First-principles data

- KHgBi in Pnma: DFT-LDA energy of formation -0.36 eV per atom
- B2Co6U5 in P6/mmm: r2SCAN meta-GGA energy of formation -0.14 eV per atom
- RuSnW in F-43m: r2SCAN meta-GGA energy of formation 0.10 eV per atom
- AuPbPd in Pnma: r2SCAN meta-GGA energy of formation -0.12 eV per atom
- Ca3Mg in P4/mmm: r2SCAN meta-GGA energy of formation -0.03 eV per atom
- zircon-type neodymium chromate(V): r²SCAN+U energy of formation -2.75 eV per atom
- RhSi2 in Fm-3m: r2SCAN meta-GGA energy of formation -0.50 eV per atom
- Ba2FLuO3 in Pnma: HSEsol energy of formation -3.38 eV per atom
- gold(I) cyanide in P6mm: rev-vdW-DF2 energy of formation 0.38 eV per atom
- O6Te2Ti in P21: r²SCAN+rVV10 energy of formation -1.86 eV per atom
- Li3S4ScZn in Pm: DFT (PBEsol) energy of formation -1.37 eV per atom
- Cs2SrSnI6 in P4/mmm: r²SCAN+rVV10 energy of formation -1.44 eV per atom
- PbThCl6 in R-3: DFT (PBE) energy of formation -1.83 eV per atom
- B2HgS4 in I-4: r2SCAN meta-GGA energy of formation -0.36 eV per atom
- Mo4Sb2Ta in I4/mmm, spin-restricted: r2SCAN meta-GGA energy of formation -0.03 eV per atom
- LaBeAl in P-6m2: DFT (PBE) energy of formation -0.12 eV per atom
- WC in Fm-3m: r2SCAN meta-GGA energy of formation 0.32 eV per atom [observed: WC (P-6m2): formation enthalpy = -38.09 kJ/mol (298 K)]
- CLaSi2W2 in P4/mmm: r2SCAN meta-GGA energy of formation -0.42 eV per atom
- CsAu2Te in R-3m: r²SCAN+rVV10 energy of formation -0.31 eV per atom
- AgS2Y in I41md: r²SCANh energy of formation -1.59 eV per atom
- B2O6SrTi in P-31c: r2SCAN meta-GGA energy of formation -3.04 eV per atom
- PbFCl-type lead fluoroiodide: optB86b-vdW energy of formation -1.56 eV per atom
- LuMgPtTl in F-43m: r²SCAN+rVV10 energy of formation -0.51 eV per atom
- Ca3Ge2Mn3Sn in Cmme: r²SCAN+rVV10 energy of formation -0.59 eV per atom